trigonal V2N (P-31m, #162), tin dopant on a vanadium site, rich limits from the elemental reference phases or the onset of spontaneous vacancy formation, neglecting secondary compound phases
functional: optB86b-vdW on r2SCAN geometries
remark: not checked against measurements
defect formation energy of dissolved Sn, V-rich chemical potentials, bulk Sn reference: 4.34 eV
defect formation energy of dissolved Sn, N-rich chemical potentials, bulk Sn reference: 2.70 eV

trigonal W2C (P-31m, #162), zirconium dopant on a tungsten site, rich limits from the elemental reference phases or the onset of spontaneous vacancy formation, neglecting secondary compound phases
functional: optB86b-vdW on r2SCAN geometries
remark: not checked against measurements
defect formation energy of dissolved Zr, W-rich chemical potentials, bulk Zr reference: -1.30 eV
defect formation energy of dissolved Zr, C-rich chemical potentials, bulk Zr reference: -1.38 eV

amorphous phase of MgSiO3, one triplet O2 molecule, energetically preferred site in one glass model, centered 2.25 Å from the nearest atom of the unperturbed network, closest approach O–Mg at 2.48 Å
functional: PBE0-D3(BJ) on r2SCAN+rVV10 geometries
remark: not checked against measurements; a learned potential made the glass; the search can miss sites where the gas takes an electron or reacts
dissolution energy (referenced to the free gas, negative if favorable): 0.49 eV

sp²-bonded a-BN with one extra Al atom, +3 charge state, Fermi level at the middle of the gap, averaged over supercells using the most stable site in each
functional: DD-PBE0 on r2SCAN geometries
remark: not checked against measurements; the glass is a bond-switching model; the glass settled further in some cells; charge or spin leaves the guest in some cells; an electronic state is unsure
solution energy relative to an isolated Al atom: -2.65 eV

cubic Nb (Im-3m, #229), Cl bound to a monovacancy, Cl coordinated by 5 Nb, vacancy formation energy included, Cl from HCl releasing H2
functional: r2SCAN
remark: not checked against measurements
E_sol (no ZPE): 1.88 eV
E_sol (with ZPE): 1.87 eV

cubic RuSi (Pm-3m, #221), vanadium dopant on a silicon site, rich limits from the elemental reference phases or the onset of spontaneous vacancy formation, neglecting secondary compound phases
functional: PBEsol on r2SCAN geometries
remark: not checked against measurements; the lone guest isn't fully relaxed; a moment differs between the k-meshes
defect formation energy of dissolved V, Ru-rich chemical potentials, bulk V reference: -0.13 eV
defect formation energy of dissolved V, Si-rich chemical potentials, bulk V reference: 0.79 eV

cubic RuTi (Pm-3m, #221), V_Ti–N complex, N with 1 Ru and 4 Ti neighbors, one Ru having left its site to become an antisite on the Ti sublattice, including vacancy formation, N and Ti chemical potentials from gaseous N2 and pure Ti
functional: r2SCAN+rVV10 on rescaled r2SCAN geometries
remark: not checked against measurements
E_sol (no ZPE): 3.21 eV
solution energy including r2SCAN zero-point energy: 3.24 eV

amorphous phase of Al2SiO5, one Kr atom, energetically preferred site in one glass model, centered 2.91 Å from the nearest atom of the unperturbed network, closest approach Kr–O at 3.01 Å
functional: rev-vdW-DF2 on r2SCAN+rVV10 geometries
remark: not checked against measurements; a learned potential made the glass
dissolution energy (referenced to the free gas, negative if favorable): -0.11 eV

Ir interstitial in amorphous SiBCN with an H content of 8%, +1 charge state, Fermi level at the middle of the gap, averaged over supercells using the most stable site in each
functional: HSE06 on r2SCAN geometries
remark: not checked against measurements; the glass is a bond-switching model; the guest binds to a flaw of the glass in some cells; an electronic state is unsure; the glass settled further in some cells
solution energy relative to an isolated Ir atom: -6.56 eV

extra Ag atom in organosilicate glass (SiCOH) with one methyl group to three Si, +1 charge state, Fermi level at the middle of the gap, averaged over supercells using the most stable site in each
functional: r2SCAN
remark: not checked against measurements; the glass is a bond-switching model
solution energy with bulk silver as the reference state: 1.98 eV
solution energy relative to an isolated Ag atom: -0.89 eV

hexagonal WC (P-6m2, #187), bromine interstitial, lowest-energy site, Br referenced to HBr with H2 as by-product
functional: r2SCAN+rVV10 on rescaled r2SCAN geometries
remark: not checked against measurements; the small cell strains the interstitial, raising its energy
E_sol (no ZPE): 11.21 eV
solution energy including r2SCAN zero-point energy: 11.24 eV

hexagonal HfB2 (P6/mmm, #191), nickel dopant on a boron site
functional: RPBE on r2SCAN geometries
remark: not checked against measurements; may not be converged with the cell's size
heat of solution of nickel (references: bulk Ni and bulk B): 1.82 eV

Zr (P63/mmc), Be on Zr's site
functional: PBEsol on r2SCAN geometries
remark: not checked against measurements
E_sol(Be) vs. bulk Be: 0.69 eV

cubic RhAl (Pm-3m, #221), lanthanum dopant on a rhodium site, rich limits from the elemental reference phases or the onset of spontaneous vacancy formation, neglecting secondary compound phases
functional: r2SCAN
remark: not checked against measurements; may not be converged with the cell's size
defect formation energy of dissolved La, Rh-rich chemical potentials, bulk La reference: 6.28 eV
defect formation energy of dissolved La, Al-rich chemical potentials, bulk La reference: 4.50 eV

an extra Sb atom in amorphous TiSi, relaxed from the largest voids, mean over sites
functional: r2SCAN
remark: not checked against measurements; a learned potential made the glass
solution energy with bulk antimony as the reference state: 1.15 eV

cubic AuAl2 (Fm-3m, #225), V_Al–B complex, 7 Al and 1 Au neighbouring B, after migration of one Au from its own sublattice to that of Al, energy to create the vacancy included, B supplied by B2H6 liberating H2, Al removed to a pure Al reservoir
functional: r2SCAN
remark: not checked against measurements
E_sol (no ZPE): 2.61 eV
E_sol (with ZPE): 2.23 eV

tetragonal MoSi2 (I4/mmm, #139), vanadium dopant on a silicon site, rich limits from the elemental reference phases or the onset of spontaneous vacancy formation, neglecting secondary compound phases
functional: PBEsol on r2SCAN geometries
remark: not checked against measurements; may not be converged with the cell's size
defect formation energy of dissolved V, Mo-rich chemical potentials, bulk V reference: 1.21 eV
defect formation energy of dissolved V, Si-rich chemical potentials, bulk V reference: 2.11 eV

cubic TiC (Fm-3m, #225), indium dopant on a titanium site
functional: optB86b-vdW on r2SCAN geometries
remark: not checked against measurements
heat of solution of indium (references: bulk In and bulk Ti): 7.06 eV

interstitial Co atom in organosilicate glass (SiCOH) with 25% CH2 bridges, +1 charge state, Fermi level at the middle of the gap, averaged over supercells using the most stable site in each
functional: r2SCAN
remark: not checked against measurements; the glass is a bond-switching model
solution energy with bulk cobalt as the reference state: 3.00 eV
solution energy relative to an isolated Co atom: -1.63 eV

zinc interstitial in amorphous GeO2, +2 charge state, Fermi level at the middle of the gap, averaged over supercells using the most stable site in each
functional: DD-PBE0 on r2SCAN geometries
remark: not checked against measurements; a learned potential made the glass
solution energy relative to an isolated Zn atom: -3.04 eV

antimony interstitial in amorphous W39Si23N38, initially placed in the largest voids and relaxed, averaged over sites
functional: RPBE on r2SCAN geometries
remark: not checked against measurements; a learned potential made the glass; the glass settled further at some sites
solution energy with bulk antimony as the reference state: 1.44 eV

amorphous phase of HfAl2O5, one N2 molecule, energetically preferred site in one glass model, centered 2.12 Å from the nearest atom of the unperturbed network, closest approach N–O at 2.40 Å
functional: PBE0-D3(BJ) on r2SCAN+rVV10 geometries
remark: not checked against measurements; a learned potential made the glass; for the intact gas, which may also react with the glass
dissolution energy (referenced to the free gas, negative if favorable): 0.83 eV

tetragonal RuO2 (P42/mnm, #136), V_Ru–B complex, B neighboring 3 O, incl. Ru vacancy formation, μ_B from B2H6 with H2 as product, μ_Ru from pure Ru
functional: PBEsol on rescaled r2SCAN geometries
remark: not checked against measurements; run without spin, though r2SCAN would give the crystal moments
E_sol (no ZPE): -1.14 eV
solution energy including r2SCAN zero-point energy: -1.42 eV

Mo3Si (Pm-3n), interstitial B, most stable site, B taken from α-rhombohedral B
functional: PBEsol on rescaled r2SCAN geometries
remark: not checked against measurements
E_sol (no ZPE): 3.40 eV

cubic Ta (Im-3m, #229), bromine interstitial, lowest-energy site, Br coordinated by 6 Ta, relative to gas-phase Br2
functional: RPBE on rescaled r2SCAN geometries
remark: not checked against measurements
E_sol (no ZPE): 4.25 eV
solution energy including r2SCAN zero-point energy: 4.29 eV

hexagonal Os (P63/mmc, #194), substitutional scandium dopant
functional: RPBE on r2SCAN geometries
remark: not checked against measurements
E_sol(Sc) vs. bulk Sc: 0.03 eV

ZrB2 (P6/mmm), interstitial O, most stable site, O next to 2 B, O taken from O2 gas
functional: r2SCAN
remark: not checked against measurements
E_sol (no ZPE): 1.28 eV
E_sol (with ZPE): 1.36 eV

isolated Ag atom dissolved in borosilicate glass (B/Si = 4/15), +1 charge state, Fermi level at the middle of the gap, averaged over supercells using the most stable site in each
functional: r2SCAN
remark: not checked against measurements; the glass is a bond-switching model
solution energy with bulk silver as the reference state: 1.85 eV
solution energy relative to an isolated Ag atom: -1.02 eV

ruthenium interstitial in amorphous Y2O3, +3 charge state, Fermi level at the middle of the gap, averaged over supercells using the most stable site in each
functional: DD-PBE0 on r2SCAN geometries
remark: not checked against measurements; a learned potential made the glass; the glass settled further in some cells
solution energy relative to an isolated Ru atom: -3.47 eV

TaN (P-62m), Pd on N's site, rich limits set by the pure elements or spontaneous vacancies, ignoring other compounds
functional: r2SCAN
remark: not checked against measurements; may not be converged with the cell's size
defect formation energy of dissolved Pd, Ta-rich chemical potentials, bulk Pd reference: 5.53 eV
defect formation energy of dissolved Pd, N-rich chemical potentials, bulk Pd reference: 8.23 eV

Ni2Al3 (P-3m1), Ar trapped at a vacancy of Ni, Ar next to 6 Al and 1 Ni, host Al displaced off the lattice sites, including the vacancy's formation, Ar taken from Ar gas, removed Ni referred to the pure element
functional: r2SCAN
remark: not checked against measurements
E_sol (no ZPE): 7.45 eV
E_sol (with ZPE): 7.48 eV

hexagonal NbB2 (P6/mmm, #191), antimony interstitial
functional: optB86b-vdW on r2SCAN geometries
remark: not checked against measurements; it pushes an atom of B off its site
E_sol(Sb) vs. bulk Sb: 13.50 eV